Simulation summary

| compound | space group | case | method | remark | result |
|---|---|---|---|---|---|
| monoclinic MnCr₂Co₆Ge₃ | C2/m, monoclinic | - | DFT (PBEsol) | - | average bond length from Mn to its 14 closest atoms 2.626 Å; average bond length from Cr to its 14 closest atoms 2.624 Å |
| tetragonal Mg₂NbIn | P4/mmm, tetragonal | point defect Cd_In, site fraction 1/8 | r2SCAN+SOC | doubtful: it includes the strain energy of another functional's geometry | substitution energy E_sub 0.47 eV |
| tetragonal CrPt₃ | I4/mmm, tetragonal | - | PBEsol+DMFT | - | highest long-lived on-site d-electron moment in the paramagnetic (PM) phase 3.126 μ_B; instantaneous d-shell moment (maximum over sites) 3.486 μ_B |
| TaNb2MoC2 | P3m1 | - | AM05 | - | density of states within about 0.4 eV of the Fermi energy 0.389 states/eV per atom |